Relaxed structures from a DFT study of atomic H adsorbed on Ir(211) precovered with 2.2 acac per nm²

They can include metastable forms and reference structures, such as a clean host or a free molecule. Learned potentials proposed many of the starting structures, and made any amorphous part.

A slab (C20H28Ir120O8), relaxed in rev-vdW-DF2 with the first 60 atoms held:
176
Lattice="13.643 0 0 -2.7286 13.3674 0 0 0 30" pbc="T T F"
Ir 6.822 0 6
Ir -0.273 1.337 6
Ir 6.276 2.674 6
Ir -0.819 4.01 6
Ir 5.73 5.347 6
Ir -1.364 6.684 6
Ir 5.184 8.02 6
Ir -1.91 9.357 6
Ir 4.639 10.694 6
Ir -2.456 12.031 6
Ir 2.183 0.446 6.788
Ir 8.732 1.782 6.788
Ir 1.637 3.119 6.788
Ir 8.186 4.456 6.788
Ir 1.091 5.792 6.788
Ir 7.64 7.129 6.788
Ir 0.546 8.466 6.788
Ir 7.094 9.803 6.788
Ir 0 11.139 6.788
Ir 6.549 12.476 6.788
Ir 11.187 0.891 7.575
Ir 4.093 2.228 7.575
Ir 10.642 3.565 7.575
Ir 3.547 4.901 7.575
Ir 10.096 6.238 7.575
Ir 3.002 7.575 7.575
Ir 9.55 8.912 7.575
Ir 2.456 10.248 7.575
Ir 9.004 11.585 7.575
Ir 1.91 12.922 7.575
Ir 0 0 8.363
Ir 6.549 1.337 8.363
Ir -0.546 2.674 8.363
Ir 6.003 4.01 8.363
Ir -1.091 5.347 8.363
Ir 5.457 6.684 8.363
Ir -1.637 8.02 8.363
Ir 4.912 9.357 8.363
Ir -2.183 10.694 8.363
Ir 4.366 12.031 8.363
Ir 9.004 0.446 9.151
Ir 1.91 1.782 9.151
Ir 8.459 3.119 9.151
Ir 1.364 4.456 9.151
Ir 7.913 5.792 9.151
Ir 0.819 7.129 9.151
Ir 7.367 8.466 9.151
Ir 0.273 9.803 9.151
Ir 6.822 11.139 9.151
Ir -0.273 12.476 9.151
Ir 4.366 0.891 9.938
Ir 10.914 2.228 9.938
Ir 3.82 3.565 9.938
Ir 10.369 4.901 9.938
Ir 3.274 6.238 9.938
Ir 9.823 7.575 9.938
Ir 2.729 8.912 9.938
Ir 9.277 10.248 9.938
Ir 2.183 11.585 9.938
Ir 8.732 12.922 9.938
Ir 13.337 1.327 10.721
Ir 6.252 2.67 10.717
Ir 12.797 4.006 10.714
Ir 5.693 5.339 10.717
Ir 12.245 6.679 10.715
Ir 5.155 8.019 10.711
Ir 11.704 9.352 10.712
Ir 4.614 10.691 10.712
Ir 11.16 12.028 10.714
Ir 4.06 13.361 10.713
Ir 7.604 7.126 11.449
Ir -0.025 11.135 11.448
Ir 2.162 0.436 11.456
Ir 8.714 1.779 11.455
Ir 1.614 3.111 11.458
Ir 8.157 4.457 11.459
Ir 1.069 5.783 11.451
Ir 0.51 8.457 11.455
Ir 7.072 9.805 11.455
Ir 6.514 12.476 11.461
Ir 4.103 2.22 12.282
Ir 10.656 3.572 12.281
Ir 3.552 4.902 12.344
Ir 10.098 6.246 12.324
Ir 2.997 7.572 12.28
Ir 9.553 8.913 12.264
Ir 2.453 10.248 12.265
Ir 9.009 11.595 12.297
Ir 1.913 12.903 12.329
Ir 11.195 0.895 12.351
Ir 6.559 1.334 13.108
Ir -0.537 2.678 13.096
Ir 5.997 4.019 13.11
Ir -1.089 5.346 13.104
Ir 5.46 6.684 13.117
Ir -1.624 8.014 13.132
Ir 4.93 9.364 13.102
Ir 11.457 10.693 13.104
Ir 4.344 12.033 13.127
Ir 0.025 0 13.154
Ir 1.878 1.773 13.742
Ir 8.423 3.109 13.736
Ir 8.999 0.449 13.778
Ir 1.371 4.455 13.772
Ir 7.88 5.82 13.777
Ir 0.786 7.114 13.77
Ir 7.322 8.449 13.762
Ir 0.221 9.799 13.759
Ir 6.759 11.158 13.768
Ir -0.301 12.437 13.777
Ir 2.701 8.918 14.536
Ir 9.183 10.228 14.537
Ir 4.345 0.863 14.56
Ir 3.789 3.565 14.642
Ir 10.265 4.903 14.572
Ir 3.176 6.256 14.566
Ir 9.725 7.584 14.572
Ir 2.099 11.543 14.583
Ir 8.683 12.894 14.561
Ir 10.823 2.215 14.657
O 12.446 2.874 16.039
O 5.25 3.148 16.076
H 7.388 1.571 16.228
H -1.499 10.158 16.246
C 5.247 1.827 16.312
O 9.795 2.658 16.401
O 2.627 3.071 16.432
O 10.206 8.3 16.412
C 3.769 9.094 16.357
C 10.066 9.657 16.394
H 4.516 9.898 16.371
O 3.758 6.681 16.53
C 2.374 9.58 16.544
O 2.213 10.938 16.527
C 9.787 3.994 16.552
C 12.302 4.018 16.559
C 11.047 4.744 16.553
C 8.683 10.176 16.595
O 8.631 12.587 16.63
C 3.995 1.142 16.686
H 7.66 4.24 16.797
H 6.378 7.738 16.804
C 4.279 7.811 16.812
H 11.122 11.498 16.823
H 6.5 0.183 16.936
C 6.539 1.279 16.863
C 2.811 1.913 16.928
H -0.106 5.703 16.936
H 7.988 9.391 16.919
C 11.276 10.411 16.874
H 0.761 4.131 17.016
H 0.36 9.023 17.032
H 11.052 5.716 17.056
H 4.085 0.192 17.22
H 0.769 1.389 17.231
C 8.401 11.476 17.194
C 8.595 4.534 17.298
C -0.174 4.649 17.253
H 8.639 5.63 17.367
H 1.572 7.765 17.402
C 1.379 8.846 17.403
C 5.571 7.769 17.566
C 1.713 1.376 17.8
H 6.705 1.705 17.869
H 11.498 10.116 17.916
H 1.93 0.356 18.14
H 5.641 6.843 18.152
H 5.722 8.655 18.197
H 8.588 4.106 18.317
H -0.345 4.646 18.343
H 1.441 9.228 18.438
H 6.65 11.347 18.389
C 7.731 11.527 18.535
H 1.579 2.033 18.674
H 7.847 12.523 18.979
H 8.11 10.748 19.211

A slab (C20H28Ir120O8), relaxed in rev-vdW-DF2 with the first 60 atoms held:
176
Lattice="13.643 0 0 -2.7286 13.3674 0 0 0 30" pbc="T T F"
Ir 6.822 0 6
Ir -0.273 1.337 6
Ir 6.276 2.674 6
Ir -0.819 4.01 6
Ir 5.73 5.347 6
Ir -1.364 6.684 6
Ir 5.184 8.02 6
Ir -1.91 9.357 6
Ir 4.639 10.694 6
Ir -2.456 12.031 6
Ir 2.183 0.446 6.788
Ir 8.732 1.782 6.788
Ir 1.637 3.119 6.788
Ir 8.186 4.456 6.788
Ir 1.091 5.792 6.788
Ir 7.64 7.129 6.788
Ir 0.546 8.466 6.788
Ir 7.094 9.803 6.788
Ir 0 11.139 6.788
Ir 6.549 12.476 6.788
Ir 11.187 0.891 7.575
Ir 4.093 2.228 7.575
Ir 10.642 3.565 7.575
Ir 3.547 4.901 7.575
Ir 10.096 6.238 7.575
Ir 3.002 7.575 7.575
Ir 9.55 8.912 7.575
Ir 2.456 10.248 7.575
Ir 9.004 11.585 7.575
Ir 1.91 12.922 7.575
Ir 0 0 8.363
Ir 6.549 1.337 8.363
Ir -0.546 2.674 8.363
Ir 6.003 4.01 8.363
Ir -1.091 5.347 8.363
Ir 5.457 6.684 8.363
Ir -1.637 8.02 8.363
Ir 4.912 9.357 8.363
Ir -2.183 10.694 8.363
Ir 4.366 12.031 8.363
Ir 9.004 0.446 9.151
Ir 1.91 1.782 9.151
Ir 8.459 3.119 9.151
Ir 1.364 4.456 9.151
Ir 7.913 5.792 9.151
Ir 0.819 7.129 9.151
Ir 7.367 8.466 9.151
Ir 0.273 9.803 9.151
Ir 6.822 11.139 9.151
Ir -0.273 12.476 9.151
Ir 4.366 0.891 9.938
Ir 10.914 2.228 9.938
Ir 3.82 3.565 9.938
Ir 10.369 4.901 9.938
Ir 3.274 6.238 9.938
Ir 9.823 7.575 9.938
Ir 2.729 8.912 9.938
Ir 9.277 10.248 9.938
Ir 2.183 11.585 9.938
Ir 8.732 12.922 9.938
Ir 6.795 0.001 10.713
Ir 13.345 1.334 10.708
Ir 6.246 2.666 10.716
Ir 12.803 4.014 10.711
Ir 5.703 5.346 10.716
Ir 12.247 6.675 10.713
Ir 5.158 8.013 10.724
Ir 11.701 9.358 10.716
Ir 4.614 10.687 10.712
Ir 11.158 12.024 10.718
Ir 8.707 1.774 11.448
Ir -0.025 11.138 11.447
Ir 6.528 12.466 11.449
Ir 2.157 0.443 11.453
Ir 1.615 3.126 11.479
Ir 8.154 4.452 11.458
Ir 1.062 5.781 11.492
Ir 7.611 7.137 11.486
Ir 0.509 8.459 11.45
Ir 7.067 9.793 11.486
Ir 11.189 0.879 12.293
Ir 4.109 2.213 12.322
Ir 10.65 3.563 12.263
Ir 3.546 4.899 12.289
Ir 10.109 6.227 12.321
Ir 3.017 7.582 12.326
Ir 9.545 8.911 12.29
Ir 2.46 10.241 12.266
Ir 9.009 11.598 12.343
Ir 1.919 12.925 12.293
Ir 0.006 0.011 13.11
Ir 6.569 1.338 13.142
Ir -0.531 2.677 13.08
Ir 6.007 4.016 13.126
Ir 12.547 5.354 13.119
Ir 5.471 6.671 13.117
Ir 12 8.022 13.113
Ir 4.917 9.358 13.108
Ir -2.167 10.703 13.132
Ir 4.365 12.035 13.111
Ir 8.966 0.427 13.764
Ir 1.905 1.773 13.772
Ir 8.415 3.113 13.752
Ir 1.344 4.44 13.832
Ir 7.928 5.776 13.78
Ir 0.793 7.186 13.771
Ir 7.343 8.46 13.844
Ir 0.225 9.792 13.759
Ir 6.772 11.175 13.772
Ir -0.33 12.486 13.76
Ir 10.864 2.241 14.513
Ir 2.096 11.564 14.536
Ir 4.311 0.857 14.551
Ir 3.788 3.545 14.55
Ir 10.294 4.857 14.593
Ir 3.193 6.234 14.587
Ir 9.792 7.555 14.55
Ir 2.644 8.932 14.573
Ir 9.212 10.241 14.585
Ir 8.705 12.946 14.581
O 0.769 4.479 15.927
O 6.821 8.477 15.94
H 0.565 1.385 16.328
H 5.048 11.476 16.304
O 3.11 9.636 16.424
C 2.96 10.994 16.404
C 12.11 0.871 16.54
C 11.721 2.282 16.457
H 12.564 2.983 16.476
O 3.762 3.957 16.509
O 10.369 4.252 16.52
C 3.75 5.308 16.53
O 9.936 8.002 16.493
C 9.867 9.353 16.518
H -1.673 9.767 16.518
H -2.486 13.004 16.474
O 4.215 0.553 16.62
C 10.397 2.878 16.55
H 5.877 5.571 16.615
C 2.474 6.046 16.599
C 8.556 10.024 16.593
C 1.575 11.509 16.585
C 1.176 5.387 16.701
O 8.539 13.236 16.67
C -0.07 0.63 16.818
H 8.282 2.608 16.805
C 7.329 9.244 16.791
H 4.016 12.845 16.79
H 0.872 10.724 16.894
C 4.161 11.76 16.891
C 4.979 5.933 17.138
H 4.949 7.026 17.063
C 11.083 10.003 17.127
H 9.267 1.149 17.169
C 9.223 2.244 17.244
H 2.537 6.983 17.164
H 8.574 10.964 17.156
H 10.966 11.091 17.19
C 1.292 12.809 17.191
H -0.122 6.863 17.468
H -0.655 5.2 17.814
C 0.224 5.854 17.761
H 0.086 0.708 17.911
H 5.589 9.061 18.04
H 4.345 11.514 17.953
C 6.648 9.334 18.126
H 11.235 9.591 18.142
H 5.05 5.629 18.198
H 9.243 2.537 18.309
H -0.34 12.432 18.507
H 6.755 10.341 18.55
C 0.683 12.843 18.562
H 0.717 5.946 18.739
H 7.148 8.63 18.814
H 3.363 0.506 18.934
H 1.246 12.205 19.26

A slab (C20H28Ir120O8), relaxed in rev-vdW-DF2 with the first 60 atoms held:
176
Lattice="13.643 0 0 -2.7286 13.3674 0 0 0 30" pbc="T T F"
Ir 6.822 0 6
Ir -0.273 1.337 6
Ir 6.276 2.674 6
Ir -0.819 4.01 6
Ir 5.73 5.347 6
Ir -1.364 6.684 6
Ir 5.184 8.02 6
Ir -1.91 9.357 6
Ir 4.639 10.694 6
Ir -2.456 12.031 6
Ir 2.183 0.446 6.788
Ir 8.732 1.782 6.788
Ir 1.637 3.119 6.788
Ir 8.186 4.456 6.788
Ir 1.091 5.792 6.788
Ir 7.64 7.129 6.788
Ir 0.546 8.466 6.788
Ir 7.094 9.803 6.788
Ir 0 11.139 6.788
Ir 6.549 12.476 6.788
Ir 11.187 0.891 7.575
Ir 4.093 2.228 7.575
Ir 10.642 3.565 7.575
Ir 3.547 4.901 7.575
Ir 10.096 6.238 7.575
Ir 3.002 7.575 7.575
Ir 9.55 8.912 7.575
Ir 2.456 10.248 7.575
Ir 9.004 11.585 7.575
Ir 1.91 12.922 7.575
Ir 0 0 8.363
Ir 6.549 1.337 8.363
Ir -0.546 2.674 8.363
Ir 6.003 4.01 8.363
Ir -1.091 5.347 8.363
Ir 5.457 6.684 8.363
Ir -1.637 8.02 8.363
Ir 4.912 9.357 8.363
Ir -2.183 10.694 8.363
Ir 4.366 12.031 8.363
Ir 9.004 0.446 9.151
Ir 1.91 1.782 9.151
Ir 8.459 3.119 9.151
Ir 1.364 4.456 9.151
Ir 7.913 5.792 9.151
Ir 0.819 7.129 9.151
Ir 7.367 8.466 9.151
Ir 0.273 9.803 9.151
Ir 6.822 11.139 9.151
Ir -0.273 12.476 9.151
Ir 4.366 0.891 9.938
Ir 10.914 2.228 9.938
Ir 3.82 3.565 9.938
Ir 10.369 4.901 9.938
Ir 3.274 6.238 9.938
Ir 9.823 7.575 9.938
Ir 2.729 8.912 9.938
Ir 9.277 10.248 9.938
Ir 2.183 11.585 9.938
Ir 8.732 12.922 9.938
Ir 13.337 1.327 10.721
Ir 6.252 2.67 10.717
Ir 12.797 4.006 10.714
Ir 5.693 5.339 10.717
Ir 12.245 6.679 10.715
Ir 5.155 8.019 10.711
Ir 11.704 9.352 10.712
Ir 4.614 10.691 10.712
Ir 11.16 12.028 10.714
Ir 4.06 13.361 10.713
Ir 7.604 7.125 11.449
Ir -0.025 11.135 11.448
Ir 2.162 0.436 11.456
Ir 8.714 1.779 11.455
Ir 1.614 3.111 11.458
Ir 8.157 4.457 11.459
Ir 1.069 5.783 11.451
Ir 0.51 8.457 11.455
Ir 7.072 9.805 11.455
Ir 6.514 12.476 11.461
Ir 4.103 2.22 12.282
Ir 10.656 3.573 12.281
Ir 3.552 4.902 12.344
Ir 10.098 6.246 12.325
Ir 2.997 7.572 12.28
Ir 9.553 8.913 12.264
Ir 2.453 10.248 12.265
Ir 9.009 11.596 12.297
Ir 1.913 12.903 12.329
Ir 11.195 0.895 12.351
Ir 6.559 1.334 13.108
Ir -0.537 2.678 13.096
Ir 5.997 4.019 13.11
Ir -1.089 5.346 13.104
Ir 5.459 6.684 13.117
Ir -1.624 8.014 13.133
Ir 4.93 9.364 13.103
Ir 11.456 10.693 13.104
Ir 4.344 12.033 13.127
Ir 0.024 0 13.154
Ir 1.878 1.773 13.742
Ir 8.423 3.109 13.736
Ir 8.999 0.449 13.778
Ir 1.371 4.455 13.772
Ir 7.88 5.82 13.777
Ir 0.786 7.114 13.77
Ir 7.321 8.449 13.761
Ir 0.221 9.799 13.76
Ir 6.759 11.158 13.768
Ir -0.301 12.437 13.777
Ir 2.701 8.918 14.536
Ir 9.183 10.228 14.537
Ir 4.344 0.863 14.56
Ir 3.789 3.565 14.642
Ir 10.265 4.903 14.572
Ir 3.176 6.257 14.565
Ir 9.725 7.584 14.572
Ir 2.099 11.543 14.583
Ir 8.683 12.894 14.56
Ir 10.823 2.215 14.657
O 12.447 2.875 16.039
O 5.249 3.149 16.076
H 7.387 1.572 16.228
H -1.504 10.165 16.25
C 5.246 1.827 16.312
O 9.795 2.658 16.401
O 2.626 3.071 16.431
O 10.206 8.301 16.412
C 3.768 9.093 16.358
C 10.063 9.658 16.395
H 4.516 9.896 16.372
O 3.756 6.68 16.531
C 2.373 9.582 16.544
O 2.214 10.939 16.527
C 9.788 3.994 16.552
C 12.302 4.018 16.559
C 11.047 4.744 16.553
C 8.678 10.174 16.595
O 8.625 12.584 16.63
C 3.995 1.141 16.686
H 7.66 4.239 16.798
H 6.374 7.737 16.834
C 4.274 7.809 16.818
H 11.113 11.501 16.828
H 6.5 0.183 16.936
C 6.539 1.279 16.863
C 2.81 1.913 16.927
H -0.104 5.703 16.93
H 7.985 9.386 16.916
C 11.271 10.415 16.877
H 0.761 4.131 17.018
H 0.358 9.029 17.031
H 11.052 5.716 17.056
H 4.084 0.192 17.22
H 0.767 1.39 17.231
C 8.389 11.473 17.19
C 8.595 4.534 17.299
C -0.174 4.651 17.252
H 8.639 5.629 17.368
H 1.567 7.768 17.401
C 1.376 8.849 17.403
C 5.558 7.768 17.586
C 1.713 1.375 17.799
H 6.705 1.705 17.869
H 11.493 10.118 17.919
H 1.929 0.354 18.138
H 5.621 6.843 18.174
H 5.701 8.654 18.219
H 8.589 4.105 18.317
H -0.347 4.653 18.342
H 1.44 9.23 18.438
H 6.62 11.351 18.359
C 7.7 11.524 18.521
H 1.579 2.03 18.674
H 7.816 12.517 18.97
H 8.064 10.74 19.201

A slab (C20H28Ir120O8), relaxed in rev-vdW-DF2 with the first 60 atoms held:
176
Lattice="13.643 0 0 -2.7286 13.3674 0 0 0 30" pbc="T T F"
Ir 6.822 0 6
Ir -0.273 1.337 6
Ir 6.276 2.674 6
Ir -0.819 4.01 6
Ir 5.73 5.347 6
Ir -1.364 6.684 6
Ir 5.184 8.02 6
Ir -1.91 9.357 6
Ir 4.639 10.694 6
Ir -2.456 12.031 6
Ir 2.183 0.446 6.788
Ir 8.732 1.782 6.788
Ir 1.637 3.119 6.788
Ir 8.186 4.456 6.788
Ir 1.091 5.792 6.788
Ir 7.64 7.129 6.788
Ir 0.546 8.466 6.788
Ir 7.094 9.803 6.788
Ir 0 11.139 6.788
Ir 6.549 12.476 6.788
Ir 11.187 0.891 7.575
Ir 4.093 2.228 7.575
Ir 10.642 3.565 7.575
Ir 3.547 4.901 7.575
Ir 10.096 6.238 7.575
Ir 3.002 7.575 7.575
Ir 9.55 8.912 7.575
Ir 2.456 10.248 7.575
Ir 9.004 11.585 7.575
Ir 1.91 12.922 7.575
Ir 0 0 8.363
Ir 6.549 1.337 8.363
Ir -0.546 2.674 8.363
Ir 6.003 4.01 8.363
Ir -1.091 5.347 8.363
Ir 5.457 6.684 8.363
Ir -1.637 8.02 8.363
Ir 4.912 9.357 8.363
Ir -2.183 10.694 8.363
Ir 4.366 12.031 8.363
Ir 9.004 0.446 9.151
Ir 1.91 1.782 9.151
Ir 8.459 3.119 9.151
Ir 1.364 4.456 9.151
Ir 7.913 5.792 9.151
Ir 0.819 7.129 9.151
Ir 7.367 8.466 9.151
Ir 0.273 9.803 9.151
Ir 6.822 11.139 9.151
Ir -0.273 12.476 9.151
Ir 4.366 0.891 9.938
Ir 10.914 2.228 9.938
Ir 3.82 3.565 9.938
Ir 10.369 4.901 9.938
Ir 3.274 6.238 9.938
Ir 9.823 7.575 9.938
Ir 2.729 8.912 9.938
Ir 9.277 10.248 9.938
Ir 2.183 11.585 9.938
Ir 8.732 12.922 9.938
Ir 6.795 0.001 10.713
Ir 13.345 1.334 10.708
Ir 6.246 2.666 10.716
Ir 12.803 4.014 10.711
Ir 5.703 5.346 10.716
Ir 12.247 6.675 10.713
Ir 5.158 8.013 10.724
Ir 11.701 9.358 10.716
Ir 4.614 10.687 10.712
Ir 11.158 12.024 10.718
Ir 8.707 1.774 11.448
Ir -0.025 11.138 11.447
Ir 6.528 12.466 11.449
Ir 2.157 0.443 11.453
Ir 1.614 3.126 11.479
Ir 8.154 4.452 11.458
Ir 1.062 5.781 11.493
Ir 7.612 7.137 11.486
Ir 0.509 8.459 11.45
Ir 7.067 9.793 11.486
Ir 11.189 0.879 12.293
Ir 4.109 2.213 12.322
Ir 10.65 3.563 12.263
Ir 3.546 4.899 12.288
Ir 10.109 6.227 12.321
Ir 3.017 7.582 12.327
Ir 9.545 8.911 12.29
Ir 2.46 10.241 12.266
Ir 9.009 11.598 12.343
Ir 1.919 12.925 12.293
Ir 0.006 0.011 13.11
Ir 6.569 1.338 13.143
Ir -0.531 2.677 13.081
Ir 6.007 4.016 13.126
Ir 12.547 5.354 13.12
Ir 5.471 6.671 13.116
Ir 12 8.022 13.113
Ir 4.917 9.358 13.108
Ir -2.167 10.703 13.132
Ir 4.365 12.035 13.111
Ir 8.966 0.427 13.763
Ir 1.905 1.773 13.772
Ir 8.415 3.113 13.752
Ir 1.344 4.441 13.833
Ir 7.928 5.776 13.779
Ir 0.793 7.186 13.771
Ir 7.343 8.46 13.844
Ir 0.225 9.792 13.759
Ir 6.772 11.175 13.772
Ir -0.33 12.486 13.76
Ir 10.863 2.241 14.513
Ir 3.788 3.545 14.55
Ir 2.095 11.564 14.535
Ir 4.311 0.857 14.551
Ir 10.294 4.857 14.593
Ir 3.193 6.234 14.587
Ir 9.792 7.555 14.55
Ir 2.644 8.932 14.573
Ir 9.213 10.241 14.585
Ir 8.705 12.946 14.581
O 0.771 4.477 15.927
O 6.82 8.48 15.941
H 0.563 1.383 16.33
H 5.045 11.483 16.306
O 3.11 9.637 16.423
C 2.958 10.995 16.404
C 12.107 0.869 16.54
C 11.719 2.281 16.457
H 12.562 2.982 16.477
O 3.769 3.958 16.508
O 10.368 4.251 16.52
C 3.754 5.31 16.529
O 9.933 8 16.494
C 9.866 9.351 16.518
H -1.673 9.76 16.517
H -2.49 13.002 16.474
O 4.211 0.552 16.62
C 10.395 2.878 16.55
H 5.881 5.577 16.612
C 2.477 6.045 16.599
C 8.557 10.024 16.593
C 1.572 11.507 16.584
C 1.182 5.38 16.706
O 8.536 13.235 16.669
C -0.073 0.628 16.819
H 8.28 2.608 16.804
C 7.328 9.247 16.791
H 4.009 12.849 16.792
H 0.87 10.721 16.892
C 4.157 11.764 16.893
C 4.983 5.936 17.136
H 4.95 7.03 17.062
C 11.084 9.999 17.126
H 9.264 1.149 17.168
C 9.221 2.244 17.243
H 2.538 6.981 17.165
H 8.577 10.965 17.157
H 10.97 11.087 17.187
C 1.284 12.807 17.189
H -0.098 6.85 17.517
H -0.644 5.183 17.826
C 0.24 5.831 17.782
H 0.082 0.706 17.912
H 5.586 9.068 18.036
H 4.34 11.518 17.954
C 6.644 9.343 18.123
H 11.235 9.589 18.141
H 5.056 5.633 18.196
H 9.239 2.537 18.308
H 6.747 10.354 18.541
H -0.363 12.439 18.488
C 0.664 12.84 18.555
H 0.741 5.895 18.759
H 7.145 8.645 18.817
H 3.349 0.501 18.93
H 1.214 12.194 19.255

A slab (C20H29Ir120O8), relaxed in rev-vdW-DF2 with the first 60 atoms held:
177
Lattice="13.643 0 0 -2.7286 13.3674 0 0 0 27.5" pbc="T T F"
Ir 6.822 0 6
Ir -0.273 1.337 6
Ir 6.276 2.674 6
Ir -0.819 4.01 6
Ir 5.73 5.347 6
Ir -1.364 6.684 6
Ir 5.184 8.02 6
Ir -1.91 9.357 6
Ir 4.639 10.694 6
Ir -2.456 12.031 6
Ir 2.183 0.446 6.788
Ir 8.732 1.782 6.788
Ir 1.637 3.119 6.788
Ir 8.186 4.456 6.788
Ir 1.091 5.792 6.788
Ir 7.64 7.129 6.788
Ir 0.546 8.466 6.788
Ir 7.094 9.803 6.788
Ir 0 11.139 6.788
Ir 6.549 12.476 6.788
Ir 11.187 0.891 7.575
Ir 4.093 2.228 7.575
Ir 10.642 3.565 7.575
Ir 3.547 4.901 7.575
Ir 10.096 6.238 7.575
Ir 3.002 7.575 7.575
Ir 9.55 8.912 7.575
Ir 2.456 10.248 7.575
Ir 9.004 11.585 7.575
Ir 1.91 12.922 7.575
Ir 0 0 8.363
Ir 6.549 1.337 8.363
Ir -0.546 2.674 8.363
Ir 6.003 4.01 8.363
Ir -1.091 5.347 8.363
Ir 5.457 6.684 8.363
Ir -1.637 8.02 8.363
Ir 4.912 9.357 8.363
Ir -2.183 10.694 8.363
Ir 4.366 12.031 8.363
Ir 9.004 0.446 9.151
Ir 1.91 1.782 9.151
Ir 8.459 3.119 9.151
Ir 1.364 4.456 9.151
Ir 7.913 5.792 9.151
Ir 0.819 7.129 9.151
Ir 7.367 8.466 9.151
Ir 0.273 9.803 9.151
Ir 6.822 11.139 9.151
Ir -0.273 12.476 9.151
Ir 4.366 0.891 9.938
Ir 10.914 2.228 9.938
Ir 3.82 3.565 9.938
Ir 10.369 4.901 9.938
Ir 3.274 6.238 9.938
Ir 9.823 7.575 9.938
Ir 2.729 8.912 9.938
Ir 9.277 10.248 9.938
Ir 2.183 11.585 9.938
Ir 8.732 12.922 9.938
Ir 6.793 0.002 10.714
Ir 13.338 1.328 10.713
Ir 6.25 2.667 10.722
Ir 12.794 4.011 10.715
Ir 5.705 5.339 10.709
Ir 12.248 6.678 10.717
Ir 5.154 8.021 10.717
Ir 11.707 9.355 10.709
Ir 4.605 10.688 10.718
Ir 11.167 12.032 10.715
Ir 1.601 3.113 11.448
Ir 1.068 5.795 11.448
Ir 7.614 7.123 11.443
Ir 2.154 0.434 11.49
Ir 8.703 1.791 11.487
Ir 8.155 4.444 11.486
Ir 0.518 8.465 11.457
Ir 7.055 9.796 11.463
Ir -0.022 11.144 11.484
Ir 6.514 12.475 11.457
Ir 11.202 0.882 12.321
Ir 4.108 2.233 12.323
Ir 10.639 3.562 12.284
Ir 3.554 4.894 12.265
Ir 10.103 6.25 12.325
Ir 3.006 7.576 12.296
Ir 9.55 8.904 12.277
Ir 2.464 10.236 12.328
Ir 9.008 11.583 12.26
Ir 1.912 12.921 12.288
Ir 0.001 0.009 13.121
Ir 6.565 1.329 13.116
Ir 13.095 2.674 13.112
Ir 6.011 4.016 13.111
Ir -1.08 5.348 13.121
Ir 5.458 6.685 13.107
Ir -1.63 8.027 13.113
Ir -2.179 10.695 13.081
Ir 4.371 12.047 13.123
Ir 4.951 9.368 13.172
Ir 9.029 0.434 13.786
Ir 1.885 1.837 13.768
Ir 8.439 3.117 13.844
Ir 1.316 4.445 13.756
Ir 7.869 5.835 13.768
Ir 0.758 7.135 13.762
Ir 7.352 8.444 13.767
Ir 0.26 9.792 13.78
Ir 6.791 11.161 13.761
Ir -0.292 12.461 13.831
Ir 3.183 6.207 14.539
Ir 9.249 10.25 14.531
Ir 4.289 0.892 14.583
Ir 10.884 2.212 14.557
Ir 3.74 3.582 14.568
Ir 10.305 4.905 14.572
Ir 9.743 7.587 14.559
Ir 2.646 8.874 14.571
Ir 2.145 11.577 14.553
Ir 8.677 12.883 14.588
H 4.406 9.302 14.831
O -0.852 12.529 15.939
O 7.949 3.14 15.953
H 6.098 6.158 16.34
H 11.059 11.234 16.349
O 4.194 4.273 16.427
C 4.021 5.629 16.416
C 10.317 10.427 16.352
O 11.13 2.744 16.471
C 11.006 4.093 16.48
H -0.545 4.54 16.484
O 10.346 8.012 16.547
C 8.924 10.913 16.536
O 2.124 11.989 16.511
O 8.783 12.273 16.516
C 2.123 13.341 16.527
H 6.982 0.217 16.599
C 3.585 0.725 16.604
C 9.667 4.714 16.585
C 2.626 6.119 16.572
C 2.276 0.093 16.693
O 2.428 8.524 16.657
H -0.68 9.23 16.699
C 8.458 3.912 16.799
H 5.034 7.494 16.849
C 10.858 9.158 16.796
H 1.931 5.316 16.853
C 5.202 6.411 16.928
H 6.07 1.683 17.044
H 12.063 5.903 17.013
H 6.894 10.434 17.021
C 6.09 0.59 17.125
C 12.199 4.814 17.059
H 3.66 1.666 17.16
H 9.674 5.649 17.159
C 2.304 7.4 17.208
H 0.924 1.591 17.308
H 8.051 9.108 17.341
C 7.906 10.196 17.381
C -1.459 9.173 17.49
C 1.295 0.623 17.697
H -2.299 13.322 17.79
H 5.385 6.147 17.986
H 6.726 3.717 18.057
C 7.785 3.991 18.139
H 12.342 4.497 18.109
H -1.307 8.244 18.053
H -1.332 10.054 18.134
H 6.165 0.292 18.187
H 7.99 10.541 18.426
H 7.891 4.995 18.573
H 0.837 6.78 18.633
C 1.766 7.374 18.61
H 1.765 0.814 18.671
H 8.289 3.282 18.818
H 1.564 8.391 18.966
H 2.478 6.87 19.283
